Calculated properties

When a Ga atom (neighbours O at 1.82, 1.89 and 1.93 Å; H at 1.56 Å; nearest metal Ga at 2.88 Å; 1.56 Å from the defect) at an O vacancy holding one H (charge +1; as H on metal; the missing O was bonded to 2 In and 2 Ga; nearest metals In at 2.2 Å, Ga at 2.4 Å, Ga at 2.4 Å, In at 2.8 Å and Ga at 3.4 Å) in indium gallium oxide (amorphous, 1 In per 1 Ga) is calculated with r2SCAN ΔSCF (remark: not checked against measurements; a learned potential made the glass; without the cell's charged background, about 0.2 eV higher per unit of positive charge), the core-electron binding energy shift ΔCEBE of Ga 2p from the Ga mean in the defect-free film is -0.14 eV. We ran r2SCAN ΔSCF on a Ga atom (neighbours O at 1.81, 1.83, 1.86 and 1.97 Å; nearest metal Zn at 2.87 Å) in amorphous InGaZnO4 (cooled at 3 K/ps) (defect-free, quenched sample 2) (remark: not checked against measurements; a learned potential made the glass) and found that its core-electron binding energy shift ΔCEBE of Ga 2p from the Ga mean in the defect-free film is -0.14 eV. When a Ga atom (neighbours O at 1.87, 1.90, 1.91, 1.96 and 1.99 Å; nearest metal Ga at 2.88 Å) in amorphous Ga2O3 (defect-free, quenched sample 2) is calculated with LAK ΔSCF on r2SCAN geometries (remark: not checked against measurements; a learned potential made the glass), the core-electron binding energy shift ΔCEBE of Ga 2p from the Ga mean in the defect-free film is -0.06 eV. When a Ga atom (with a share of the trapped electrons; neighbours O at 1.84, 1.87 and 1.87 Å; nearest metal Ga at 2.44 Å; 1.49 Å from the defect) at an O vacancy (charge 0; the missing O was bonded to 3 Ga; nearest metals Ga at 1.5 Å, Ga at 1.6 Å, Ga at 2.2 Å, Ga at 3.4 Å and Ga at 3.7 Å) in gallium zinc oxide (amorphous, 5 Ga per 1 Zn) is calculated with r2SCAN ΔSCF (remark: not checked against measurements; a learned potential made the glass), the core-electron binding energy shift ΔCEBE of Ga 2p from the Ga mean in the defect-free film is -0.42 eV. When a defect pair of a N monovacancy and a Mg substitutional on Ga in Ga1 N1 (charge 0, atom: Ga with 3 N at 1.95 Å, 1.9 Å from the defect) is calculated with HSE06 ΔSCF on r2SCAN geometries (remark: such values missed their lab check, which had only other elements), the ΔEB(Ga 2p) relative to the perfect crystal is 0.29 eV. We ran HSE06 ΔSCF on r2SCAN geometries on a Ga atom (neighbours O at 1.93, 1.95, 1.98, 1.98 and 1.99 Å; nearest metal Zn at 2.81 Å) in amorphous indium gallium zinc oxide with an atomic ratio of In:Ga:Zn = 1:1:2 (defect-free, quenched sample 6) (remark: not checked against measurements; a learned potential made the glass) and found that its core-electron binding energy shift ΔCEBE of Ga 2p from the Ga mean in the defect-free film is 0.09 eV. When a defect pair of a Si substitutional on As and an O substitutional on As in As1 Ga1 (charge 0, atom: Ga with 1 Si at 2.34 Å and 2 As at 2.41 to 2.42 Å, 2.3 Å from the defect) is calculated with HSE06 ΔSCF on r2SCAN geometries (remark: such values missed their lab check, which had only other elements; one k-point can split like atoms by about 0.3 eV), the ΔEB(Ga 2p) relative to the perfect crystal is 0.18 eV. When a Ga atom (bonded to 4 O at 1.83 to 1.89 Å; 0.5 Å into the amorphous InGaZn4O7 from the interface) in a stack of amorphous HfO2 on amorphous InGaZn4O7 is calculated with r2SCAN ΔSCF on HSE06 geometries (remark: atoms' shifts narrowly missed their lab check; one small model of the interface), the Ga 2p core-electron binding energy shift (ΔCEBE), with the a-InGaZn₄O₇ interior average set to zero is -0.20 eV.